First-principles data

* amorphous InGaZnO4 of low density (4.75 g/cm³), O atom (neighbours Ga at 1.90 Å (which has 5 O), Zn at 1.92 Å (4 O), In at 2.12 Å (5 O)), defect-free, quenched sample 5, 1 eV broadening, energy scale calibrated to ZnO's measured peak: r2SCAN with half a core hole (remark: not checked against measurements; a learned potential made the glass) O K-edge absorption cross section at the 1st of 4 peaks 1.21 Mb, X-ray absorption cross-section σ at the 2nd of 4 O K-edge peaks 0.97 Mb, photoabsorption cross-section σ at the 3rd of 4 O K-edge peaks 0.73 Mb, O K-edge absorption cross section at the 4th of 4 peaks 0.54 Mb
* a-GaZnO (Ga:Zn = 1:5), O atom (neighbours Ga at 1.83 Å (which has 4 O), Zn at 1.95 Å (4 O), Zn at 2.04 Å (4 O), Zn at 2.10 Å (5 O)), quenched structure 2, no defects, broadening of 1 eV, energy axis shifted so the ZnO peak matches experiment: r2SCAN with a full core hole (remark: not checked against measurements; a learned potential made the glass) O K-edge absorption cross section at the 1st of 4 peaks 1.10 Mb, X-ray absorption cross-section σ at the 2nd of 4 O K-edge peaks 1.01 Mb, photoabsorption cross-section σ at the 3rd of 4 O K-edge peaks 0.59 Mb, O K-edge absorption cross section at the 4th of 4 peaks 0.44 Mb